First-principles data

According to MACE-MPA-0 (machine-learned potential), MgZnS2 (space group P-4m2) has a mixing enthalpy with respect to F-43m ZnS and F-43m MgS of 11.11 meV per atom.